r²SCAN gives MoReS4 (space group P-6m2) a net spin moment of 0.15 μB per atom. MACE-MPA-0 (machine-learned potential) gives Cd4MgO5 (space group #160) a cell volume per atom of 16.1 Å³ per atom. r²SCAN gives Tc (space group Fm-3m) a bulk modulus B0 of 322 GPa. In the lab, Tc (P63/mmc) shows a bulk modulus of 281 GPa. PBE predicts that Co3Ni3Cd2C2 (space group P4mm) (+1.5% biaxial strain in the (110) plane) has a net spin moment of 0.12 μB per atom. MACE-MPA-0 (machine-learned potential) predicts that HfTiN2 (space group P3m1) has a cell volume per atom of 10.7 Å³ per atom. PBEsol gives GeORu2 (space group #187) a computed energy band gap of 0.00 eV. PBEsol predicts that GeSeSnTe (space group #160) (biaxially strained by +1.5% in the (0001) plane) has a total energy per atom referenced to zero strain of 2.995 meV/atom and a mean in-plane stress (negative in compression) of 1.258 GPa. PET-OMat-S (machine-learned potential) gives HfO5W (space group #6) a lowest Γ-point phonon frequency excluding acoustic modes (imaginary reported as negative) of 16.26 cm^-1.